| Formula | Case | Method | Remark | Result |
|---|---|---|---|---|
| 2-cation-layer brookite TiO$_2$(210) slab in vacuum | orientation given in the axes of a 9.2 × 5.4 × 5.1 Å cell, both faces clean | r²SCAN+rVV10 | not checked against measurements; the k-mesh can miss a band edge | electron affinity from the bulk CBM, averaged over both surfaces 4.57 eV |
| unsupported 8-cation-layer HfO$_2$ (112) slab cleaved from the tetragonal P42/nmc phase | 1 O replaced with 1 NH per face per 36 Å² surface unit cell, indices based on a 3.6 × 3.6 × 5.2 Å unit cell | HSE06 on r²SCAN+rVV10 geometries | not checked against measurements; it may have no barrier to the lower form; sensitive to the arrangement of H; only metastable; the k-mesh can miss a band edge | electron affinity from the bulk CBM, averaged over both surfaces 1.79 eV |
| polar o-phase (Pca21) Hf$_{0.5}$Zr$_{0.5}$O$_2$ (100) film with 6 layers of metal ions and vacuum on both sides | both faces modified, each with 1 × (2 Cl replacing one O) per 26 Å² cell, Hf and Zr occupying alternate planes, polar along c | one-shot HSE06 on r²SCAN+rVV10 orbitals and geometries | not checked against measurements; the k-mesh can miss a band edge | electron affinity from the bulk CBM at the positive polar surface 4.05 eV; EA (bulk band edge, negative polar face) 4.37 eV |
| polar o-phase (Pca21) ZrO$_2$ (101) film with 8 layers of metal ions and vacuum on both sides | bulk P along [001], H$_2$O surface density of 2 per 37 Å² on each of the two faces | one-shot HSE06 on r²SCAN+rVV10 orbitals and geometries | not checked against measurements; it may have no barrier to the lower form; sensitive to the arrangement of H; only metastable; the k-mesh can miss a band edge | electron affinity from the bulk CBM at the positive polar surface 0.12 eV; EA (bulk band edge, negative polar face) 2.07 eV |